We ran rVV10 on VSe₅ in Cmcm and found that its atomic volume is 24.7 Å^3/atom. When Ca5RhPd4 in P4/mmm is calculated with PBEsol, the atomic volume is 20.4 Å^3/atom. When ordered Cd₀.₈Zn₀.₂S₀.₆Se₀.₄ in Cm is calculated with HSE06, the atomic volume is 25.6 Å^3/atom. We ran PBEsol on Pd3Zn2Al2 in R-3m and found that its atomic volume is 15.0 Å^3/atom. We ran PET-MAD-S 1.6 (machine-learned potential) on ordered Sb₃Te₀.₅Se₁.₅ in Pm and found that its atomic volume is 29.1 Å^3/atom. We ran r2SCAN on YbPd₃Pt₂ in Cmmm and found that its atomic volume is 17.7 Å^3/atom. When MgFe₃O₄ in Pm3̄m is calculated with PBEsol, the atomic volume is 9.6 Å^3/atom. We ran HSE06 on ullmannite-type IrSbSe and found that its atomic volume is 19.8 Å^3/atom. We ran r2SCAN on BaIrAlO6 in P312 and found that its atomic volume is 14.2 Å^3/atom. We ran r²SCAN+rVV10 on ThPbI₂Br₄ in Cc and found that its atomic volume is 38.8 Å^3/atom. We ran r²SCAN+rVV10 on NiAgAl₂ in Fm3̄m and found that its atomic volume is 13.7 Å^3/atom. When ordered HgGeP₁.₅As₀.₅ in C2 is calculated with LDA, the atomic volume is 22.5 Å^3/atom. We ran PET-OMAD-S (machine-learned potential) on YIr₃ in C2/m and found that its atomic volume is 17.2 Å^3/atom. We ran PET-OMAD-S (machine-learned potential) on Rh₂AgAu₃Zn₆ in I4mm and found that its atomic volume is 14.5 Å^3/atom. We ran HSE06 on Ca₂MoN₃ in P1̄ and found that its atomic volume is 15.0 Å^3/atom. We ran r²SCAN+rVV10 on YGaI4 in C2/m and found that its atomic volume is 39.9 Å^3/atom. We ran PBEsol on KRbLiHgF₆ in F4̄3m and found that its atomic volume is 14.8 Å^3/atom. When TaPtSe₃Te in Cm is calculated with r²SCAN+D3(BJ), the atomic volume is 23.5 Å^3/atom. We ran EAM (force field) on Co₁₂CuPd₃ in P6̄m2 and found that its atomic volume is 12.0 Å^3/atom. We ran PBEsol on AlBiO₄ in Cmmm and found that its atomic volume is 11.3 Å^3/atom. When HfZrO in P3m1 is calculated with PBEsol, the atomic volume is 15.3 Å^3/atom. We ran PBEsol on Ag₃AuHg₂O₈ in P1̄ and found that its atomic volume is 12.8 Å^3/atom. When GeSb₃ in R3̄m is calculated with HSE06, the atomic volume is 28.8 Å^3/atom. We ran HSE06 on ordered HgS₀.₂₅Se₀.₇₅ in Amm2 and found that its atomic volume is 28.7 Å^3/atom. We ran MACE-MPA-0 (machine-learned potential) on ordered Mg₀.₂₅Cd₀.₂₅Zn₀.₅Se₀.₂₅S₀.₇₅ in Cm and found that its atomic volume is 23.3 Å^3/atom. We ran TM on ScAu₃ in Pmmn and found that its atomic volume is 17.6 Å^3/atom. When Y₂Sc₂InN₅ in C2 is calculated with PBEsol, the atomic volume is 12.7 Å^3/atom. When In₆CN₂ in P1̄ is calculated with PET-MAD-S 1.6 (machine-learned potential), the atomic volume is 17.3 Å^3/atom. We ran LDA on InAl₂ in P3̄m1 and found that its atomic volume is 19.1 Å^3/atom. We ran r2SCAN on Nb₅Mo₄Cu in P4/mmm and found that its atomic volume is 16.4 Å^3/atom. We ran r2SCAN on ordered ZnSn₀.₅Ge₀.₅As₂ in C2 and found that its atomic volume is 23.9 Å^3/atom. We ran PBEsol on WSi in P4/nmm and found that its atomic volume is 13.9 Å^3/atom.